Formula, Space group, Functional, Magnetic moment [μB/atom]
Bi4TlS7, No. 164, r²SCAN+rVV10, 0.00